[r2SCAN meta-GGA] RbMnTe2 [I-4m2]: maximum local magnetic moment = 4.16 Bohr magnetons, volume magnetization μ0M = 0.33 T, magnitude of the spin polarisation P at the Fermi energy = 100 %, energy gain of the FM state over the most stable alternative spin configuration = 31 meV per magnetic atom
[r2SCAN meta-GGA] CaRuRhP2 [P4/nmm] (remark: the magnetic order is undecided): maximum local magnetic moment = 0.31 Bohr magnetons, volume magnetization μ0M = 0.06 T, magnitude of the spin polarisation P at the Fermi energy = 29 %, energy gain of the FM state over the most stable alternative spin configuration = 0.0 meV per magnetic atom
[r2SCAN meta-GGA] C15 HfFe₂: maximum local magnetic moment = 2.46 Bohr magnetons, volume magnetization μ0M = 0.99 T, magnitude of the spin polarisation P at the Fermi energy = 5 %, energy gain of the FM state over the most stable alternative spin configuration = 116 meV per magnetic atom [measured: saturation moment per atom 0.973 μB (MgCu2 type)]
[r2SCAN meta-GGA] Ag₃O₂ [#166] (remark: the magnetic order is undecided): maximum local magnetic moment = 0.16 Bohr magnetons, volume magnetization μ0M = 0.09 T, magnitude of the spin polarisation P at the Fermi energy = 29 %, energy gain of the FM state over the most stable alternative spin configuration = 3.8 meV per magnetic atom
[DFT (PBE)] ThMn2Al3 [P6/mmm]: maximum local magnetic moment = 2.66 Bohr magnetons, volume magnetization μ0M = 0.00 T, magnitude of the spin polarisation P at the Fermi energy = 0.0 %, energy gain of the FM state over the most stable alternative spin configuration = -1 meV per magnetic atom
[r2SCAN+rVV10] Cs₄MnZr₂Cl₁₂ [#156] (remark: the magnetic order is undecided): maximum local magnetic moment = 4.24 Bohr magnetons, volume magnetization μ0M = 0.00 T, energy gain of the FM state over the most stable alternative spin configuration = -1 meV per magnetic atom
[r2SCAN+U] CoGeF₆ [#148]: maximum local magnetic moment = 2.67 Bohr magnetons, volume magnetization μ0M = 0.00 T, energy gain of the FM state over the most stable alternative spin configuration = -1 meV per magnetic atom
[r2SCAN+rVV10] Y₂HTe₂ [#187]: maximum local magnetic moment = 0.29 Bohr magnetons, volume magnetization μ0M = 0.00 T, energy gain of the FM state over the most stable alternative spin configuration = -29 meV per magnetic atom